When cubic antiperovskite Ca3BiN is calculated with r²SCAN with spin–orbit coupling (remark: The undoped crystal's own electrons and holes change the coefficient by 10 μV/K or more up to 10¹⁸ per cm³ at 600 K and up to 10¹⁹ at 900 K, and the second set's often at heavier doping and lower temperature too. Those values hang on the gap, and on giving electrons and holes the same relaxation time. r2SCAN usually makes a gap too narrow. HSE06 gives these bands a gap of 0.63 eV), the Seebeck coefficient at zero doping and 300 K with 1/τ(E) ∝ DOS(E) is 502 μV/K, the Seebeck coefficient at zero doping and 600 K with 1/τ(E) ∝ DOS(E) is 274 μV/K and the Seebeck coefficient at zero doping and 900 K with 1/τ(E) ∝ DOS(E) is 189 μV/K.